First-principles data

Task: estimate the DFT-HSE06 result for the point defect Re_Ti in antiferrodistortive O₃SrTi (spin magnetic moments of 0 and 1 μB in charge states +3 and +2, respectively) (remark: depends on the cell's size; may include a distortion of the host itself).
Answer: mass-weighted displacement ΔQ between the charge states (+3/+2) 1.72 amu^½ Å and largest displacement of an atom between the charge states (+3/+2) 0.09 Å

Task: estimate the HISS result for the point defect Vac_B in cubic BN (total magnetic moment 2 μB for q = +1 and 3 μB for q = 0, metastable configuration at q = +1) (remark: may be a broken-symmetry spin state).
Answer: mass-weighted displacement ΔQ between the charge states (+1/0) 0.53 amu^½ Å and largest displacement of an atom between the charge states (+1/0) 0.06 Å

Task: estimate the DFT-HSE06 result for the Naᵢ–Hf_Si center in low quartz (O₂Si) (spin magnetic moments of 0 and 1 μB in charge states +1 and 0, respectively) (remark: one charge is never the lowest (negative U)).
Answer: mass-weighted displacement ΔQ between the charge states (+1/0) 4.47 amu^½ Å and largest displacement of an atom between the charge states (+1/0) 0.39 Å

Q: What does DFT-HSE06 give for the Vac_In–Mo_In center in cubic In₂O₃ (at In sites with 6 O neighbors (average 2.19 Å) and 6 O neighbors (average 2.19 Å), spin moment 0 μB in the +2 charge state and 1 μB in the +1 charge state, with the +1 charge state in a metastable structure) (remark: one charge is never the lowest (negative U))?
A: The mass-weighted displacement ΔQ between the charge states (+2/+1) is 2.65 amu^½ Å and the largest displacement of an atom between the charge states (+2/+1) is 0.30 Å.

Q: What does DFT-HSE06 give for the Vac_O–C_O center in beta-Ga₂O₃ (C2/m) (O sites with 4 Ga ligands, mean bond length 2.01 Å, and 3 Ga ligands, mean bond length 1.87 Å, net spin moment 1 μB when the charge is +3 and 0 μB when it is +2) (remark: one charge is never the lowest (negative U); the pair isn't bound at some charges)?
A: The mass-weighted displacement ΔQ between the charge states (+3/+2) is 2.51 amu^½ Å and the largest displacement of an atom between the charge states (+3/+2) is 0.15 Å.

Q: What does DFT-HSE06 give for the Vac_N–Si_Al center in AlN (total magnetic moment 1 μB for q = -1 and 0 μB for q = -2, metastable configuration at q = -2) (remark: one charge is never the lowest (negative U))?
A: The mass-weighted displacement ΔQ between the charge states (-1/-2) is 1.24 amu^½ Å and the largest displacement of an atom between the charge states (-1/-2) is 0.11 Å.

Q: What does DFT-HSE06 give for the point defect Mg_Al in θ-Al₂O₃ (C2/m) (6-fold O-coordinated Al site, mean distance 1.93 Å, total magnetic moment 1 μB for q = 0 and 0 μB for q = -1)?
A: The mass-weighted displacement ΔQ between the charge states (0/-1) is 1.55 amu^½ Å and the largest displacement of an atom between the charge states (0/-1) is 0.17 Å.

Task: estimate the DFT-HSE06 result for H interstitial near the nitrided SiO₂/4H-SiC interface on the polar faces (in amorphous SiO₂, 0.3 Å from interface 2 (nitrided SiO₂ on C-face 4H-SiC(0001̄)), bonded to 1 N for q = +1 and 1 C for q = -1) (remark: one site in one model; includes a wider rearrangement of the stack; its rebonding leaves an atom further out short of a bond; this method missed its lab check; includes rebonding).
Answer: mass-weighted displacement ΔQ between the charge states (+1/-1) 11.1 amu^½ Å

Task: estimate the DD-r²SCAN result for interstitial Te in zinc-blende CdTe (F-43m) (net spin 0 μB at charge +2 and 1 μB at charge +1) (remark: the same atoms are lower as another defect).
Answer: mass-weighted displacement ΔQ between the charge states (+2/+1) 16.74 amu^½ Å and largest displacement of an atom between the charge states (+2/+1) 1.05 Å

Task: estimate the DFT-r2SCAN result for the Nᵢ–Fe_Ga center in GaN (spin magnetic moments of 4 and 3 μB in charge states +2 and +1, respectively) (remark: the spin is unsure; may be a broken-symmetry spin state; one charge would lose its carrier to a band).
Answer: mass-weighted displacement ΔQ between the charge states (+2/+1) 2.11 amu^½ Å and largest displacement of an atom between the charge states (+2/+1) 0.18 Å

Q: What does DD-r²SCAN give for the Se_Si–Au_Si center in Si (spin magnetic moments of 1 and 0 μB in charge states 0 and -1, respectively)?
A: The mass-weighted displacement ΔQ between the charge states (0/-1) is 2.20 amu^½ Å and the largest displacement of an atom between the charge states (0/-1) is 0.11 Å.

Q: What does DFT-HSE06 give for interstitial-type O defect near the boundary of non-crystalline ZrO₂ on non-crystalline Al₂O₃ (host a-ZrO₂, depth from interface 1: 5.3 Å, bonded neighbors: 3 Zr at q = +2, 3 Zr at q = -2) (remark: one site in one model; not converged with the cell's size; its depth differs with its charge; this method missed its lab check; includes rebonding)?
A: The mass-weighted displacement ΔQ between the charge states (0/-2) is 15.7 amu^½ Å.